Relaxed structures from a DFT study of Fe on Ga's site next to interstitial Be in GaN (P63mc)

They can include metastable forms, forms that only their symmetry keeps from distorting, and reference structures, such as a clean host or a free molecule. Many lattices were held, and may come from another functional. Learned potentials proposed many of the starting structures, and made any amorphous part.

A supercell with the defect (1 Be, 1 Fe, 77 Ga and 78 N atoms, charge +1, net moment 4 μB), relaxed in HSE06:
157
Lattice="11.1438 -2.7574 5.1846 -1.592 -8.2721 10.3692 6.3679 -5.5148 -10.3692" pbc="T T T"
N 7.944 -6.432 -8.418
Ga 6.348 -7.354 -7.787
N 6.349 -7.353 -5.841
N 9.546 -7.353 -5.833
N 12.751 -7.35 -5.846
N 4.781 -4.591 -5.819
Ga 11.153 -6.419 -5.261
Ga 6.359 -9.184 -5.193
Ga 4.767 -6.43 -5.187
Ga 7.937 -6.425 -5.202
Be 11.037 -8.215 -3.372
N 9.701 -9.174 -3.268
N 11.2 -6.577 -3.265
N 7.828 -6.363 -3.288
N 6.393 -9.18 -3.239
N 15.88 -9.179 -3.231
N 12.565 -9.095 -3.237
N 4.735 -6.431 -3.236
N 3.182 -3.674 -3.206
N 6.348 -3.655 -3.23
Ga 4.793 -10.106 -2.599
Ga 8.001 -10.066 -2.605
Ga 14.3 -10.098 -2.594
Ga 6.328 -7.338 -2.599
Ga 15.965 -7.344 -2.584
Ga 4.774 -4.596 -2.585
Ga 7.93 -4.577 -2.594
Ga 11.134 -10.305 -2.489
Ga 12.898 -7.252 -2.489
Fe 9.301 -7.213 -2.382
N 7.983 -10.099 -0.655
N 14.304 -10.101 -0.654
N 6.378 -12.862 -0.646
N 4.788 -10.104 -0.645
N 11.144 -10.139 -0.59
N 3.18 -7.354 -0.634
N 6.368 -7.348 -0.638
N 12.759 -7.343 -0.589
N 4.776 -4.597 -0.632
N 7.958 -4.6 -0.634
N 11.15 -4.622 -0.648
N 3.18 -1.838 -0.631
N 9.553 -7.354 -0.472
Ga 11.149 -11.986 0.039
Ga 4.787 -11.942 -0.01
Ga 7.966 -11.942 -0.009
Ga 14.325 -11.949 -0.001
Ga 3.195 -9.19 -0.002
Ga 6.379 -9.186 -0.007
Ga 12.732 -9.193 0.03
Ga 4.772 -6.438 0
Ga 14.357 -6.419 0.042
Ga 3.181 -3.679 0
Ga 6.368 -3.677 -0.002
Ga 9.556 -3.691 -0.003
Ga 1.591 -0.912 -0.001
Ga 9.551 -9.198 0.05
Ga 7.939 -6.424 0.055
Ga 11.149 -6.433 0.053
N 4.795 -11.942 1.944
N 7.968 -11.945 1.945
N 6.377 -9.192 1.949
N 9.547 -14.707 1.957
N 11.153 -11.96 1.977
N 14.337 -11.946 1.951
N 3.196 -9.182 1.952
N 9.553 -9.204 1.993
N 12.721 -9.192 1.97
N 1.581 -6.446 1.961
N 4.775 -6.439 1.952
N 7.947 -6.426 1.997
N 11.154 -6.426 1.996
N 3.176 -3.682 1.957
N 6.37 -3.676 1.953
N 9.557 -3.68 1.954
Ga 6.379 -12.862 2.582
Ga 9.551 -12.867 2.587
Ga 12.751 -12.874 2.597
Ga 4.786 -10.105 2.59
Ga 7.958 -10.115 2.606
Ga 11.141 -10.12 2.616
Ga 14.312 -10.112 2.601
Ga 6.362 -7.359 2.603
Ga 9.551 -7.353 2.6
Ga 12.737 -7.355 2.615
Ga 3.184 -7.348 2.592
Ga 1.576 -4.603 2.577
Ga 4.777 -4.603 2.566
Ga 7.963 -4.588 2.597
Ga 11.15 -4.585 2.607
Ga 3.17 -1.839 2.575
Ga 6.376 -1.835 2.566
N 14.338 -15.622 4.54
N 6.37 -12.86 4.53
N 9.554 -12.862 4.546
N 12.745 -12.867 4.55
N 1.596 -10.111 4.55
N 4.776 -10.109 4.544
N 3.182 -7.353 4.547
N 1.578 -4.601 4.539
N 4.781 -4.61 4.524
N 7.959 -10.118 4.557
N 11.143 -10.118 4.565
N 6.367 -7.363 4.555
N 9.548 -7.354 4.558
N 12.734 -7.358 4.563
N 7.96 -4.592 4.562
N 11.141 -4.589 4.558
Ga 3.169 -3.698 5.105
Ga 6.37 -3.678 5.118
Ga 12.753 -14.702 5.169
Ga 7.954 -11.954 5.185
Ga 11.152 -11.954 5.191
Ga 4.783 -11.945 5.188
Ga 3.188 -9.191 5.186
Ga 6.369 -9.202 5.19
Ga 9.55 -9.194 5.189
Ga 12.734 -9.197 5.194
Ga 1.589 -6.44 5.182
Ga 4.777 -6.449 5.173
Ga 7.956 -6.44 5.181
Ga 11.14 -6.433 5.183
Ga 9.555 -3.666 5.183
N 12.805 -14.676 7.129
N 7.968 -11.987 7.138
N 11.129 -11.984 7.146
N 3.174 -9.198 7.139
N 6.379 -9.222 7.143
N 9.545 -9.193 7.144
N 4.786 -6.513 7.132
N 1.613 -6.401 7.138
N 7.934 -6.412 7.139
N 11.13 -6.433 7.136
Ga 9.539 -12.933 7.771
Ga 12.758 -12.839 7.782
Ga 1.585 -10.109 7.786
Ga 4.767 -10.107 7.783
Ga 7.972 -10.14 7.779
Ga 11.131 -10.126 7.778
Ga 3.166 -7.381 7.782
Ga 6.387 -7.401 7.785
Ga 0.011 -7.336 7.77
Ga 9.542 -7.349 7.775
N 4.775 -10.109 9.737
N 7.968 -10.125 9.73
N 11.143 -10.116 9.732
N 3.188 -7.357 9.734
N 6.372 -7.363 9.735
N 9.546 -7.351 9.728
Ga 11.143 -11.954 10.367
Ga 3.18 -9.197 10.371
Ga 6.378 -9.205 10.367
Ga 9.552 -9.193 10.365
N 11.146 -11.938 12.323
N 6.379 -9.193 12.319
N 9.56 -9.185 12.318
Ga 7.972 -10.11 12.953
